First-principles data

DFT-PBEsol gives Al$_4$Se$_3$S$_2$ (C2/m, #12) a volume of 19.3 A^3/atom.
MACE-MPA-0 (machine-learned potential) gives TaNbWMo (I4/mmm) a volume of 17.0 A^3/atom.
DFT (r2SCAN) predicts that Zr$_2$GaBi$_3$ (P$\bar{4}$m2, #115) has a volume of 24.5 A^3/atom.
r²SCANh predicts that FrRbAg$_2$Te$_2$ (P$\bar{3}$m1, #164) has a volume of 36.7 A^3/atom.
SevenNet-0 (machine-learned potential) gives ordered Ba$_{0.5}$Sr$_{0.5}$As (P$\bar{6}$m2, #187) a volume of 34.0 A^3/atom.
DFT (LDA) predicts that GaAl$_2$N$_3$ (P$\bar{3}$m1, #164) has a volume of 8.5 A^3/atom.
HSEsol predicts that Rb$_2$NaInCl$_4$ (P2/m, #10) has a volume of 30.9 A^3/atom.
r²SCAN+D4 predicts that ordered Al$_{1.5}$In$_{0.5}$S$_3$ (Cm, #8) (+3% (001) biaxial strain) has a volume of 26.3 A^3/atom.
optPBE-vdW gives InGaSb$_2$P$_4$ (Amm2, #38) a volume of 22.7 A^3/atom.
MACE-MPA-0 (machine-learned potential) predicts that Zr$_8$Pt$_2$AgAu (I4/mmm, #139) (-1.6% (100) biaxial strain) has a volume of 20.1 A^3/atom.
DFT (LDA) gives SiGeS2Se2 (Imma) a volume of 23.5 A^3/atom.
DFT-PBEsol gives Mg$_3$Zn$_4$S$_5$Se$_2$ (R3m, #160) a volume of 21.5 A^3/atom.
DFT (r2SCAN) gives ordered ZnS$_{0.8}$Te$_{0.2}$ (I$\bar{4}$, #82) a volume of 21.1 A^3/atom.
BEEF-vdW gives HfIrGa$_5$ (P4/mmm, #123) a volume of 17.6 A^3/atom.
DFT (r2SCAN) gives ordered Sn$_{0.125}$Ge$_{0.25}$Si$_{0.625}$ (I$\bar{4}$2m, #121) a volume of 22.3 A^3/atom.
hybrid DFT (HSE06) gives InP$_2$O$_4$Br (P4/mmm, #123) a volume of 12.8 A^3/atom.
HISS+SOC gives LaNiAl$_4$Ge$_2$ (R$\bar{3}$m, #166) a volume of 19.3 A^3/atom.
DFT-PBEsol predicts that Ac$_4$SeS$_3$Cl$_4$ (P$\bar{4}$3m, #215) has a volume of 28.6 A^3/atom.
hybrid DFT (HSE06) predicts that ordered W$_{0.75}$Mo$_{0.25}$C (Amm2, #38) has a volume of 10.2 A^3/atom.
DFT (r2SCAN) gives Ti$_2$Cr (Cmcm, #63) (at a pressure of 4 GPa) a volume of 14.7 A^3/atom.
rVV10 predicts that HfZrSe3Te (P3m1) has a volume of 27.2 A^3/atom.
PET-MAD-S 1.6+D3(BJ) (machine-learned potential) predicts that strontium fluorotitanate (R$\bar{3}$m, #166) has a volume of 12.7 A^3/atom.
DFT-PBEsol gives AgYTe$_2$ (R3m, #160) a volume of 33.9 A^3/atom.
SOGGA gives BaCaNb$_2$O$_6$ (Fm$\bar{3}$m, #225) (at a pressure of 7.5 GPa) a volume of 12.5 A^3/atom.